Crystal, Space group, Case, Theory, Remark, Result, expt.
EuUO3, "Pnma, #62", -, r2SCAN+U, -, average QTAIM atomic volume of Eu 18.3 Å³; average QTAIM atomic volume of U 17.1 Å³; average QTAIM atomic volume of O 14.6 Å³, -
NH4HCO3, "Pccn, #56", -, r2SCAN+rVV10 shifted to the HSE06 gap, -, refractive index in the long-wavelength limit 1.52; electronic dielectric constant 2.33; optical constant n at 589 nm 1.54; Δn(λ → ∞) 0.124; 589 nm birefringence 0.129; Abbe no. 75, "refractive index = 1.536 (teschemacherite, single crystal, at 589 nm, single listed index)"
Ni2Pd13, "P-1, #2", -, r2SCAN, "metallic, and in good metals electrons carry most of the heat", Pugh's ratio B/G 3.14; compressional wave velocity 4.75 km/s; shear wave velocity 2.25 km/s; mean sound speed 2.53 km/s; Debye temperature θD 308 K; theoretical minimum κL 0.86 W/m-K, -
La5PdAg4, "P4/mmm, #123", -, r2SCAN, -, lightness (L*) 76; redness (a*) -11; b* 5; chroma (C*ab) 12, -
C5H5N2NaO4, "P-1, #2", -, HSE06, -, calculated Eg (direct) 3.09 eV; calculated E_gap with SO coupling 2.58 eV, -
Ba4Ga3Si, "Pmm2, #25", -, r2SCAN, -, intraband plasma frequency 1.03 eV; Fermi velocity vF (rms) 1.93 ×10⁵ m/s; resistivity–mean free path product (ρλ) 101 ×10⁻¹⁶ Ω m²; min. plasma freq. 0.73 eV; largest principal plasma frequency 1.33 eV; ρλ product along the best axis 69.8 ×10⁻¹⁶ Ω m², -
Rb4Dy3NpS8, R-3m, -, r2SCAN+rVV10 shifted to the HSE06 gap, -, refractive index in the long-wavelength limit 2.19; electronic dielectric constant 4.80; optical constant n at 589 nm 2.41; Δn(λ → ∞) 0.177; 589 nm birefringence 0.372; direct optical absorption onset E_onset at 1 μm⁻¹ 1.88 eV, -
Pd6BiSb2, "P-62m, #189", -, r2SCAN, -, modulus of rigidity (G) 20.3 GPa; E 57.9 GPa; Poisson's ratio ν 0.42; crystallographic density Dx 11.3 g/cm³; bulk modulus B 122 GPa; universal anisotropic index 0.34, -
Y2Ir4ZnGa3, "P-4m2, #115", 193Ir Mössbauer spectrum, r2SCAN, -, average isomer shift relative to Ir metal 0.49 mm/s, -
ScMgCo4, "F-43m, #216", -, r2SCAN, -, Sc-site Vzz 0.00 ×10²¹ V/m²; Mg-site Vzz 0.00 ×10²¹ V/m²; Co-site Vzz -3.19 ×10²¹ V/m²; quadrupole asymmetry parameter for cobalt 0.00; absolute value of the nuclear quadrupole coupling constant of cobalt 32.4 MHz; highest-frequency Co NQR line 6.94 MHz, -
La3RuAg2, "Immm, #71", -, r2SCAN, -, Ru-site Vzz -5.89 ×10²¹ V/m²; quadrupole asymmetry parameter for ruthenium 0.39; absolute value of the nuclear quadrupole coupling constant of ruthenium 65.6 MHz; highest-frequency Ru NQR line 19.1 MHz; Ag-site Vzz 4.48 ×10²¹ V/m²; quadrupole asymmetry parameter for silver 0.21, -
C18H10FeN4, "P-1, #2", 57Fe Mössbauer spectrum, r2SCAN+rVV10, -, Fe isomer shift δ (vs. α-Fe) 0.39 mm/s; Fe quadrupole splitting 1.64 mm/s; Fe-site Vzz 9.39 ×10²¹ V/m²; quadrupole asymmetry parameter for iron 0.54, -
cesium zinc phosphate, "Pna2_1, #33", -, HSE06, -, calculated bandgap 5.97 eV, -
BaTcO4, "I4_1/a, #88", -, r2SCAN shifted to the HSE06 gap, -, refractive index at 589 nm (E ⊥ c) 1.77; nc(589 nm) 2.00, -
YPtAu, "I4mm, #107", -, r2SCAN, -, reflectivity for light of wavelength 450 nm 40 %; reflectivity for light of wavelength 550 nm 44 %; reflectivity for light of wavelength 633 nm 53 %; reflectivity for light of wavelength 650 nm 54 %, -
SnMo(PO4)2, "C2/m, #12", -, r2SCAN+U, -, 5s orbital population per Sn atom (occupied states) 1.9; VBM-referenced center of mass of the occupied Sn 5s partial DOS -3.73 eV; 5p orbital population per Sn atom (occupied states) 0.8; VBM-referenced center of mass of the occupied Sn 5p partial DOS -4.55 eV; 4d orbital population per Mo atom (occupied states) 3.7; VBM-referenced center of mass of the occupied Mo 4d partial DOS -3.97 eV, -
Zr3Se2, "I4/mmm, #139", -, r2SCAN+rVV10, -, imaginary part of the dielectric constant due to interband transitions at 3 eV 9.1; imaginary part of the dielectric constant due to interband transitions at 5 eV 12, -
Ba2LuAlSe5, "P-1, #2", -, r2SCAN+rVV10, -, average QTAIM atomic volume of Ba 26.9 Å³; average QTAIM atomic volume of Lu 15.0 Å³; average QTAIM atomic volume of Al 5.8 Å³; average QTAIM atomic volume of Se 36.7 Å³, -
Y2ScAl2, "P4/mbm, #127", -, r2SCAN, -, bulk modulus K 66 GPa, -
FrAl5S8, "C2/m, #12", -, r2SCAN, -, minimum aluminum–sulfur bond distance d_min 2.33 Å; minimum francium–sulfur bond distance d_min 3.46 Å, -
Cs2CoSe2, "Ibam, #72", -, r2SCAN+rVV10, -, crystallographic density Dx 4.68 g/cm³, -
Rb2B2S5, "Pnma, #62", -, r2SCAN+rVV10, -, average volume per atom 26.7 Å³/atom, -
Sc6SbO12, R-3, -, r2SCAN, -, μ_0M_s 0.054 T; spin polarization at the Fermi level -95 %, -
YAu3Zn3, "R-3, #148", -, r2SCAN, -, Y-4d N(EF) per eV per Y atom 0.61; Au-5d N(EF) per eV per Au atom 0.044; Zn-3d N(EF) per eV per Zn atom 0.004, -
Sr2PdIn7, "P-4m2, #115", -, r2SCAN, -, absolute value of the nuclear quadrupole coupling constant of palladium 20.6 MHz; highest-frequency Pd NQR line 6.18 MHz, -
Ag2Cu2TeO6, "C2/m, #12", -, r2SCAN shifted to the HSE06 gap, -, refractive index in the long-wavelength limit 2.14; electronic dielectric constant 4.56; optical constant n at 589 nm 2.31; Δn(λ → ∞) 0.220; 589 nm birefringence 0.348; direct optical absorption onset E_onset at 1 μm⁻¹ 2.44 eV, -
Sr2Ir4GaSn3, P-4m2, -, r2SCAN, -, absolute value of the nuclear quadrupole coupling constant of gallium 3.95 MHz; highest-frequency Ga NQR line 1.98 MHz, -
PtCuAu6, "P4/mmm, #123", -, r2SCAN, -, reflectivity for light of wavelength 450 nm 52 %; reflectivity for light of wavelength 550 nm 59 %; reflectivity for light of wavelength 633 nm 64 %; reflectivity for light of wavelength 650 nm 66 %, -
Ag2Cr3NbS8, C2, -, HSE06, -, calculated Eg (direct) 0.51 eV, -
BiTaTe2, "P1, #1", -, r2SCAN+rVV10, -, intraband plasma frequency 2.98 eV; Fermi velocity vF (rms) 5.95 ×10⁵ m/s; resistivity–mean free path product (ρλ) 38.3 ×10⁻¹⁶ Ω m²; min. plasma freq. 0.88 eV; largest principal plasma frequency 4.96 eV; ρλ product along the best axis 15.0 ×10⁻¹⁶ Ω m², -
La6Pd2In, "Immm, #71", -, r2SCAN, -, enthalpy of formation -0.53 eV atom⁻¹, -
NaCuZnF6, "P-31c, #163", -, r2SCAN, -, me* 36.00 m₀, -